First-principles data

Cl_i defect in amorphous Ga-Zn oxide, cation ratio Ga:Zn = 5:1; DFT (r2SCAN) (remark: a learned potential made the glass; not checked against measurements; a lower hop is often missed; one hop doesn't show how mobile it is); standard deviation over sites of the lowest single-hop barrier (charge -1, Cl moves to another place) 0.52 eV
monoclinic HfO2 in P21/c, Tc substituting for Hf, charge -2, spin 1/2, about C1 symmetry, nucleus: Hf with 7 O at 2.00 to 2.25 Å, 3.28 Å from the atom with the most spin; hybrid DFT (HSE06) (remark: hardly checked against measurements for such a metal; the isotropic part lacks core polarization); principal ¹⁷⁷Hf hyperfine value (smallest in size) 5.86 MHz; principal ¹⁷⁷Hf hyperfine value (middle in size) 6.02 MHz; principal ¹⁷⁷Hf hyperfine value (largest in size) 6.72 MHz
hydroxylated rutile SnO2(110) with 4.7 terminal OH and 4.7 bridging OH per nm², reaction O-SnBr3* + H2O → O-SnBr2(OH)* + HBr (co-reactant's ligand exchange; following O-H* + SnBr4 → O-SnBr3* + HBr; the grafted Sn is bonded to one O and one OH of the surface), 1.29 nm² cell; transition-state theory on r²SCAN+rVV10 (remark: this method missed its lab check on barriers; sensitive to the slab's thickness; the products lie above the transition state); log10 of the rate constant of crossing the barrier in s⁻¹ (from the adsorbed state, 300 °C) 5.7; log10 of the rate constant of crossing the barrier in s⁻¹ (from the adsorbed state, 400 °C) 6.7
ordered Hf0.5Zr0.5O2 in Cmmm, orthorhombic, Au_i center; DFT (r2SCAN) (remark: the spin is unsure; a lower state may be missing); unpaired electrons (charge +5) 0.0; unpaired electrons (charge +4) 1; unpaired electrons (charge +3) 0.0; unpaired electrons (charge +1) 0.0; unpaired electrons (charge -1) 0.0; local moment on the Au atom (charge +4, in its PAW sphere) 0.33 μB
[Ru(C4H3O6)(OH)(H2O)2] in water, octahedral, triplet, ligand bound by 1 alcohol O and 2 carboxyl O, protonated at alcohol O; ligand, in any protonation state: L-tartrate; B3LYP-D4/C-PCM with no outer waters; highest harmonic wavenumber 3792 cm-1
a regular Si-Si bond near the interface of SiO2 on Si0.75Ge0.25(001) strained to Si, 1.5 Å into the Si0.75Ge0.25 from interface 1, total charge 0, reaction: Si-Si + H2 → Si-H + H-Si; DFT (r2SCAN) (remark: one path at one site in one model; not checked against measurements); forward barrier 1.05 eV; reverse barrier 1.46 eV; reaction energy (final less initial state) -0.41 eV
gaseous RhCp(vtms)(CO), name: carbonyl(cyclopentadienyl)(vinyltrimethylsilane)rhodium; G0W0@ωB97X-D3(BJ)//ωB97X-D3(BJ) (remark: not checked against measurements); binding energy of occupied level 25 (counted from the highest, with levels of like energy grouped) 18.8 eV; binding energy of occupied level 26 (counted from the highest, with levels of like energy grouped) 21.9 eV; binding energy of occupied level 27 (counted from the highest, with levels of like energy grouped) 22.6 eV; binding energy of occupied level 28 (counted from the highest, with levels of like energy grouped) 22.7 eV; binding energy of occupied level 29 (counted from the highest, with levels of like energy grouped) 23.6 eV; binding energy of occupied level 30 (counted from the highest, with levels of like energy grouped) 27.1 eV
splitting of chemisorbed MoO2 into adsorbed MoO and an oxygen adatom on Si-terminated Mo5Si3(110); harmonic transition-state theory on optB88-vdW//rev-vdW-DF2 (remark: the same calculation in rev-vdW-DF2 missed its lab check on barriers; the saddle has no imaginary mode on a rigid slab); log10 of the forward rate constant in s⁻¹ (200 °C) 9.2; log10 of the forward rate constant in s⁻¹ (300 °C) 9.8; log10 of the forward rate constant in s⁻¹ (400 °C) 10.2; log10 of the backward rate constant in s⁻¹ (300 °C, per site at unit coverages) 8.2
rhombohedral barium titanate, Pd_Ba center; r²SCAN with HSE06 band edges (remark: less sure for a partly filled d or f shell; a charge may not be stable; the host's gap is unsure); transition level above valence band (+2/+1) 1.22 eV; transition level below conduction band (+2/+1) 2.74 eV; transition level above valence band (+1/0) 1.38 eV; transition level below conduction band (+1/0) 2.58 eV
the aqueous cleavage of the Zn-O bond of Zn(OH)(H2O)2-OSn(OH)3 (a cluster model of an oxide of In, Ga, Zn or Sn, such as IGZO or ITO) by OH⁻, 3 further explicit waters, etchant at 1 mol/L, hydrolysis; ωB97M-V/C-PCM//B3LYP-D4 (remark: this method missed its lab check; the metal has fewer neighbors than in many solids, so may react far more easily than its film; the metal may hold too few waters; ωB97M-V's barriers on metals are below measured ones; forms with a further bridge, which can be much lower, were left out); Gibbs energy barrier at 25 °C (largest rise from the reactants or any minimum reached first) 49.6 kJ/mol; log10 of the Eyring rate per bond in s⁻¹ (25 °C, 1 mol/L of etchant) 4.1
adsorbate-free Cu (110) facet, N atom (in H3N2; bonded to H and N, and to 2 Cu of the surface) of the adsorbed product of the step N2H4 → NHNH2* + H* (N2H4 dissociates at a bond to H), coverage 0.93 per nm²; PBEsol ΔSCF on r²SCAN+rVV10 geometries (remark: the product may have lower forms); core-level N 1s binding energy (from the Fermi level, calibrated to one measured line) 398.92 eV
wurtzite AlN in P63mc, Sc on Al's site next to interstitial H, net spin 0 μB at charge +1 and 1 μB at charge 0, in a metastable form at charge 0; DFT (r2SCAN) (remark: one charge is never the lowest (negative U); such values missed their lab check); relaxation energy (charge +1, from the geometry of charge 0) 1.14 eV; Huang Rhys factor (charge +1, from the geometry of charge 0) 20; effective phonon energy (charge +1, along the +1/0 configuration coordinate) 51 meV; relaxation energy (charge 0, from the geometry of charge +1) 0.89 eV; Huang Rhys factor (charge 0, from the geometry of charge +1) 16; effective phonon energy (charge 0, along the +1/0 configuration coordinate) 49 meV
α-cristobalite SiO2(101) surface with 4.9 single silanol groups per nm², band of the C-H stretch of CH bonded to two C and Ru (5 modes per cell) at the reacting site before the step O-Ru(C5H5)* + H2O + H2O → O-Ru(OH)* + CpH + H2O (earlier: RuCp2 binds at O-H and loses Cp as CpH), 1.6 nm² cell; DFT (PBEsol) (remark: not checked against measurements); infrared intensity (per cell, field normal to the surface) 4.4 km/mol
gaseous WCl5(NMe3), name: pentachloro(trimethylamine)tungsten; B2GP-PLYP-D3(BJ)//ωB97X-D3(BJ) (remark: not checked against measurements); vertical ionization energy 7.78 eV; adiabatic ionization energy 7.69 eV; vertical electron affinity 2.76 eV; adiabatic electron affinity 3.06 eV; anion vertical detachment energy 3.23 eV
gas-phase conversion of Sn(CH3)4 to Sn(CH3)3Cl via protonolysis by HCl with release of CH4; PW6B95-D3(BJ)//ωB97X-D3(BJ) (remark: the same calculation in ωB97M-V missed its lab check on activation energies); activation enthalpy at 298 K (from separated reactants, singlet path) 80.2 kJ/mol
amorphous In-Zn oxide (In:Zn = 5:1), O atom (bonded to 2 In and 2 Zn; 3.59 Å from the defect) at interstitial H (charge +1; as a hydroxyl; nearest metals Zn at 2.5 Å, In at 2.6 Å, In at 2.7 Å, In at 2.9 Å and In at 3.1 Å); HSE06 on r²SCAN geometries (remark: such values missed their lab check; a learned potential made the glass); quadrupole coupling C_Q of ¹⁷O 2.79 MHz
Mo(110), with half a layer of O in threefold hollows (2×1), C atom (in C4H9O; bonded to O and 3 C) of reacted Hf(OtBu)4 (split into C12H27HfO3 (on O) and C4H9O (on Mo)), coverage 0.55 per nm²; RPBE ΔSCF on r²SCAN+rVV10 geometries (remark: not checked against measurements; other products may be lower); core-level C 1s binding-energy shift (relative to C bonded to O and 3 C in gaseous Hf(OtBu)4, after adding the adsorbate-free surface's work function) -0.73 eV
diamond cubic silicon, nearest-neighbor As_Si–S_Si pair, charge +1, C3v symmetry; PBEsol at r²SCAN's lattice; mean distance from S to 3 Si neighbours (for the defect's S, 64-site cell, one k-point) 2.285 Å
N replacing O in amorphous Al2O3 between ruthenium (0001) electrodes, 5.6 Å from the electrode's outer plane at interface 1, in the amorphous Al2O3, at a site bonded to 3 Al, 10.5×10¹³ per cm²; hybrid DFT (HSE06) (remark: one site in one model; run without spin); charge state at the electrode's Fermi level -1 e; number of Bader electrons that the electrode gains from the defect -0.32; length of the N atom's shortest bond, to Al 1.880 Å; Bader charge of the N atom -2.44 e
substitutional As at a Si dangling-bond site with two C and one N back bonds near the nitrided SiO2/4H-SiC(11-20) interface, 0.7 Å into the 4H-SiC from interface 2; HISS (remark: one site in one model; the same calculation in HSE06 missed its lab check); transition level above valence band of 4H-SiC (+1/0) 0.21 eV
reaction Ni(CH2CHCH2)(Cp)* → Ni(cyclo[CCHCHCHCH])(CH2CHCH2)* + H* on Si-terminated NiSi2(111) precovered with 5.2 CH3 per nm², 1.15 nm² cell; harmonic transition-state theory on RPBE//rev-vdW-DF2 (remark: only an estimate, as no saddle converged; may be too fast, as any rise to the separated fragments isn't counted; the reactant is unbound in this method, so this means little); log10 of the forward rate constant in s⁻¹ (200 °C) 4.9; log10 of the forward rate constant in s⁻¹ (300 °C) 6.4; log10 of the forward rate constant in s⁻¹ (400 °C) 7.5
β-Si3N4(0001) with 6.0 NH2 and 6.0 NH per nm², C atom (in C8H11O2Si; bonded to H and 2 C; one of 5 alike) of the adsorbed product of the step N-H* + SiPh(OMe)3 → N-SiPh(OMe)2* + MeOH, coverage 0.67 per nm²; HSE06 ΔSCF on r²SCAN+rVV10 geometries (remark: not checked against measurements; the product may have lower forms); core-level C 1s binding-energy shift (relative to C bonded to H and 2 C in gaseous SiPh(OMe)3, a mean over 2 such atoms) -1.11 eV
amorphous Al2O3 with 7.2 OH per nm², surface O atom (bonded to 2 Al, and to Zn of the adsorbate; 2.2 Å below the adsorbate-free surface's top heavy atom) beside the adsorbed product of the step O-H* + ZnEt2 → O-ZnEt* + C2H6, coverage 0.90 per nm²; r²SCAN on r²SCAN+rVV10 geometries (remark: one small patch, and a learned potential made the glass; the surface is metastable, as it has a lower form; the product may have lower forms); Bader charge of O (ground state) -1.56 e; Bader charge of O (with the core hole, counting its charge) -0.91 e
Rh(111) (clean surface), ordered monolayer of the carboxylic acid C3H6O2 (R-COOH → RCOO* + ½ H2, R = ethyl), 4.6 molecules per nm², 2 per cell; rev-vdW-DF2 (remark: this kind of calculation missed its lab check); monolayer thickness (from the uncoated surface's top atom to the molecules', not counting H) 4.3 Å
Ti→Si substitution at the coincident-site-lattice interface of C54 TiSi2(001) and TiN(111) with N termination, one antisite atom per 1.38 nm², matched at 7:19 surface cells, rotated by 4.2°, TiN strained by -3.1% and -3.6%, with a the shortest axis and c the longest; DFT (r2SCAN) (remark: not checked against measurements; an idealized interface, with no sites tried inside the TiN; may depend strongly on the coverage; the fracture surfaces are metastable; the host has moments that may be an artifact; the conductor would break within itself first); free-surface segregation energy from a substitutional site in bulk TiSi2 (negative if bound) (antisite atom on the TiN fracture surface) -5.53 eV
tetragonal zirconium silicate in I41/amd, tetragonal, F_O center, charge 0, spin 1/2, about Cs symmetry, nucleus: Si with 4 O at 1.62 to 1.63 Å, 3.54 Å from the atom with the most spin; hybrid DFT (HSE06) (remark: this charge is never the stable one; the isotropic part lacks core polarization); principal ²⁹Si hyperfine value (smallest in size) -9.94 MHz; principal ²⁹Si hyperfine value (middle in size) -10.0 MHz; principal ²⁹Si hyperfine value (largest in size) -12.1 MHz
pristine GaN(10-10), O atom (bonded to C, and to Ga of the surface) of intact adsorbed hexafluoroacetylacetone (enol), coverage 1.01 per nm²; r²SCAN ΔSCF on r²SCAN+rVV10 geometries (remark: not checked against measurements; at best metastable, as a reacted form is lower); core-level O 1s binding-energy shift (relative to O bonded to C in gaseous Hhfac) -1.74 eV; initial-state part of the O 1s shift (relative to O bonded to C in gaseous Hhfac) -0.14 eV; final-state (screening) part of the O 1s shift (relative to O bonded to C in gaseous Hhfac) -1.60 eV
cubic ruthenium in Fm-3m, cubic, in tension along [221], other stresses relaxed; RPBE (remark: past the first instability in r2SCAN); true tensile stress (at 5% tensile strain) 20.8 GPa; true tensile stress (at 7.5% tensile strain) 28.1 GPa; true tensile stress (at 10% tensile strain) 33.8 GPa; true tensile stress (at 12.5% tensile strain) 37.5 GPa; true tensile stress (at 15% tensile strain) 38.2 GPa; true tensile stress (at 16.2% tensile strain) 37.5 GPa
amorphous In-Ga-Zn oxide (In:Ga:Zn = 1:1:2), In atom (neighbours O at 2.08, 2.11, 2.17, 2.18, 2.26 and 2.28 Å; nearest metal In at 3.09 Å; 2.71 Å from the defect) at interstitial H (charge +1; as a hydroxyl; nearest metals In at 2.7 Å, In at 2.8 Å, Zn at 2.9 Å, Zn at 2.9 Å and Ga at 3.1 Å); DFT (r2SCAN) (remark: not checked against measurements; a learned potential made the glass; without the cell's charged background, about 0.2 eV higher per unit of positive charge; with the core hole its sign may differ); initial-state In 1s binding-energy shift (relative to its element's mean in the defect-free film) -0.31 eV; initial-state In 1s binding-energy shift (relative to the same atom without the defect) -0.10 eV
hydroxylated wurtzite ZnO(0001), with 5.6 bridging OH per nm², reaction OH* + EtOH → OEt* + H2O (surface group's replacement), 1.08 nm² cell; rev-vdW-DF2//r²SCAN+rVV10 (remark: not checked against measurements; the polar slab has an unscreened field); reaction energy (from the separated reactants to the separated products, at the best site found) -0.19 eV
diamond-cubic germanium, Mn_i center, at the measured lattice, charge +1, spin 2, about C3v symmetry, nucleus: Ge with 4 Ge at 2.43 to 2.53 Å and 1 Mn at 2.88 Å, 2.88 Å from the atom with the most spin, mean of 3 alike; DD-PBE0 on HSE06 geometries (remark: the isotropic part lacks core polarization); isotropic ⁷³Ge hyperfine coupling a -1.86 MHz; axial ⁷³Ge hyperfine coupling b (A∥ = a + 2b) 0.20 MHz
baddeleyite (zirconia), nearest-neighbor Nb_Zr–Si_Zr pair, charge 0, spin 1/2, about C1 symmetry, nucleus: Nb with 7 O at 2.00 to 2.51 Å, part of the defect and with the most spin; DD-PBE0 on HSE06 geometries (remark: transition-metal guests' couplings missed their lab check; much of the isotropic part may be the PAW potential's error; the PAW potential put a test molecule's isotropic part far off; the orbital term is left out, and may be large); isotropic ⁹³Nb hyperfine coupling a -241 MHz